Simulation summary

| crystal | case | functional | remark | C_Q (e²qQ/h) of ⁷¹Ga [MHz] |
|---|---|---|---|---|
| a-InGaZnO4 (cooling rate 270 K/ps) | Ga atom (bonded to 5 O; 3.32 Å from the defect) at interstitial H (charge -1; as H on metal; nearest metals Ga at 1.6 Å, Zn at 2.5 Å, Zn at 2.8 Å, Ga at 3.1 Å and Ga at 3.2 Å) | HSE06 on r2SCAN geometries | such values missed their lab check; a learned potential made the glass; usually not the lowest form at this charge | -12.2 |